C1 N2 Nb4 Si1 (Pmm2) by PET-OMat-S (machine-learned potential) → Voigt–Reuss–Hill shear modulus 109.8 GPa, polycrystalline Young's modulus (Hill) 284.1 GPa, polycrystalline Poisson's ratio ν (Hill average) 0.294, longitudinal wave speed c_L in a polycrystal 7.257 km s⁻¹, transverse acoustic velocity v_T in polycrystalline form 3.920 km s⁻¹, Debye characteristic temperature from elastic data 557.2 K